DFT results

compound	case	theory	remark	static permittivity perpendicular to c (at fixed strain)	static permittivity along c (at fixed strain)
cation-deficient wurtzite AlN with 2.08% of cation sites vacant to compensate O on 6.25% of anion sites	(0001) film at +1% biaxial strain, Al47N45O3 cell	r2SCAN	not checked against measurements	7.73	9.48
wurtzite AlN with 8.33% Zn and 8.33% Ti on the cation sublattice	(0001) film at -3% biaxial strain, one quasi-random Al40Zn4Ti4N48 cell	r²SCAN+rVV10	not checked against measurements	8.36	10.41
wurtzite AlN with Li on 4.17% of the cation sites and Si on 8.33% of the cation sites	stress-free, one quasi-random Al42Si4Li2N48 cell	HSE06	-	7.87	9.33
wurtzite GaN co-doped with Mg on 2.08% of cation sites and O on 2.08% of anion sites	stress-free, one quasi-random Ga47MgN47O cell	r²SCAN+rVV10	not checked against measurements	9.51	10.56
wurtzite GaN with Zn on 4.17% of the cation sites and Hf on 4.17% of the cation sites	stress-free, one quasi-random Ga44Zn2Hf2N48 cell	HSE06	not checked against measurements	9.51	10.77
w-Ga0.75Sc0.25N:La with La at 12.5% of cation sites	stress-free, one quasi-random Ga30Sc12La6N48 cell	HSE06	not checked against measurements	12.20	15.65
w-AlN:Yb with Yb at 33.3% of cation sites	stress-free, one quasi-random Al32Yb16N48 cell	HSE06	-	9.32	12.50
wurtzite GaN with 8.33% Zn and 4.17% Ta on the cation sublattice	stress-free, one quasi-random Ga42Zn4Ta2N48 cell	HSE06	not checked against measurements	9.77	10.91
wurtzite GaN with 4.17% Ca and 4.17% Si on the cation sublattice	stress-free, one quasi-random Ga44Ca2Si2N48 cell	HSE06	not checked against measurements	9.44	10.43
w-Al0.83Sc0.17N:Ga with Ga at 33.3% of cation sites	stress-free, one quasi-random Al24Ga16Sc8N48 cell	r²SCAN+rVV10	-	9.22	11.09
w-Al0.67Sc0.33N with 8.33% P on the anion sublattice	stress-free, one quasi-random Al32Sc16P4N44 cell	LDA	-	10.99	14.81
wurtzite AlN with Zn on 12.5% of the cation sites and compensating vacancies on 4.17% of the N sites	stress-free, one quasi-random Al42Zn6N46 cell	r²SCAN+rVV10	-	7.96	9.60
AlN (wurtzite)	(0001) film at -1% biaxial strain	PBEsol	not checked against measurements	8.09	9.59
wurtzite AlN with 8.33% Mg and 8.33% Si on the cation sublattice	(0001) film at +3% biaxial strain, one quasi-random Al40Mg4Si4N48 cell	r2SCAN	not checked against measurements	8.64	9.94
wurtzite Al0.67Sc0.33N with Ga on 16.7% of the cation sites	(0001) film at -3% biaxial strain, one quasi-random Al24Sc16Ga8N48 cell	r2SCAN	not checked against measurements	9.48	11.32
wurtzite GaN with 25% Zn and 25% Si on the cation sublattice	stress-free, one quasi-random Ga24Zn12Si12N48 cell	PBEsol	not checked against measurements	10.68	11.46